r²SCAN gives LuCoFeO4 (space group R3m) a density of states within about 0.2 eV of the Fermi energy of 0.323 states/eV per atom, a degree of spin polarisation around EF of -99.99 % and a highest spin moment of any atom of 4.052 μB.

LDA (VWN) gives HgBiO2 (space group P4mm) a density of states within about 0.2 eV of the Fermi energy of 1.016 states/eV per atom and a ⟨vF⟩ of 1.564 10⁵ m/s.

r2SCAN+rVV10 predicts that ThCr2B6 (space group Immm) (uniaxially strained by -3% along [001]) has a density of states within about 0.2 eV of the Fermi energy of 0.323 states/eV per atom.

GGA-PBE predicts that CaCdSnH2 (space group P3m1) (on the lattice of SrCdSnH2) has a density of states within about 0.2 eV of the Fermi energy of 0.048 states/eV per atom.

GGA-PBE predicts that RhPt2 (space group P-3m1) (+2.25% biaxial strain in the (0001) plane) has a density of states within about 0.2 eV of the Fermi energy of 1.891 states/eV per atom, a ⟨vF⟩ of 3.524 10⁵ m/s, an E(ε) − E(0) of 16.45 meV/atom and a mean in-plane stress (negative in compression) of 7.862 GPa.

GGA-PBE predicts that Y2TiAlO6 (space group P4/mmm) has a density of states within about 0.2 eV of the Fermi energy of 0.316 states/eV per atom.

vdW-DF-cx gives SnNbGe2 (space group P-4m2) a density of states within about 0.2 eV of the Fermi energy of 0.770 states/eV per atom and a ⟨vF⟩ of 3.436 10⁵ m/s.

DFT-LDA gives Zr2GeO6 (space group I4/mmm) a density of states within about 0.2 eV of the Fermi energy of 0.063 states/eV per atom.

GGA-PBEsol predicts that MgY2Ge2 (space group P4/mbm) (+3% biaxial strain in the (100) plane) has a density of states within about 0.2 eV of the Fermi energy of 0.323 states/eV per atom, an E(ε) − E(0) of 17.63 meV/atom and a mean in-plane stress (negative in compression) of 4.191 GPa.

DFT-LDA predicts that LaMnRuSi2 (space group I-4m2) has a density of states within about 0.2 eV of the Fermi energy of 0.718 states/eV per atom, a degree of spin polarisation around EF of -27.48 % and a highest spin moment of any atom of 2.271 μB.

GGA-PBE predicts that SnGeSi (space group Imm2) (uniaxially strained by +1% along [100]) (remark: doubtful) has a density of states within about 0.2 eV of the Fermi energy of 0.079 states/eV per atom.

GGA-PBEsol gives ordered Nb0.75Ta0.25C (space group R-3m) a density of states within about 0.2 eV of the Fermi energy of 0.379 states/eV per atom.

revPBE gives PbGe (space group F-43m) (+0.75% equibiaxial strain in (110)) a density of states within about 0.2 eV of the Fermi energy of 0.200 states/eV per atom and a ⟨vF⟩ of 7.644 10⁵ m/s.

GGA-PBEsol gives TaNbVN3 (space group P-6) (-1.5% equibiaxial strain in (0001)) (remark: doubtful: the k-mesh, or the interpolation on it, may be too coarse) a density of states within about 0.2 eV of the Fermi energy of 0.218 states/eV per atom.

DFT-LDA gives CeRuPO (space group P4/nmm) (remark: doubtful: the average over energy may be far from the value at the Fermi level itself, and can even change the other way) a density of states within about 0.2 eV of the Fermi energy of 1.131 states/eV per atom and a degree of spin polarisation around EF of 49.85 %.

GGA-PBE gives TaW (space group Cmmm) a density of states within about 0.2 eV of the Fermi energy of 0.762 states/eV per atom, a ⟨vF⟩ of 6.293 10⁵ m/s and a total energy with respect to the P2/m structure of -9.62 meV/atom.